Crystal	Space group	Functional	Result
orthorhombic LaCr2B6	Immm	PBE	calculated density 5.92 g/cm3; E_hull (compound itself excluded from the hull) 21 meV atom⁻¹; cohesive energy Ec 6.08 eV atom⁻¹; D(EF) 0.49 per eV per atom
rhombohedral NaCuPdBr6	R3	r2SCAN	magnetic moment per atom 0.00 μ_B/atom